Computed values

At the LDA level, KSe<sub>3</sub> (C2) shows a calculated E<sub>gap</sub> of 1.22 eV. According to PBEsol, NbGe2O6 (P-31m) has a volume per atom of 10.2 Å3/atom. According to MACE-MPA-0 (machine-learned potential), Pt<sub>2</sub>Co<sub>4</sub>Fe<sub>2</sub>Mn (P3m1) ((0001) biaxial strain, ε = -2%) has an E<sub>strained</sub> − E<sub>unstrained</sub> of 11.66 meV atom⁻¹ and an average in-plane stress (tensile positive) of -7.733 GPa. At the MACE-MPA-0 (machine-learned potential) level, Ga<sub>4</sub>B<sub>3</sub>P<sub>7</sub> (R3) shows a formation energy of -0.21 eV per atom. At the MACE-MPA-0 (machine-learned potential) level, Al<sub>6</sub>CuRu<sub>2</sub> (C2/m) (Immm atomic arrangement) shows a volume per atom of 16.6 Å3/atom. At the TPSS level, BaPbSn2O6 (Pmm2) (remark: doubtful) shows a directional harmonic mean hole mass ⟨1/m<sub>h</sub>*⟩⁻¹ of 1.323 m₀. At the PBEsol level, CdHg<sub>2</sub>O<sub>3</sub> (Cmc2<sub>1</sub>) shows a frequency of the lowest Γ-point optical mode (negative values denote imaginary frequencies) of 31.30 cm^-1. According to BLYP, In<sub>5</sub>CoY (P4/mmm) has a mean density of states in a window of roughly ±0.2 eV centred on E<sub>F</sub> of 0.450 states/eV per atom.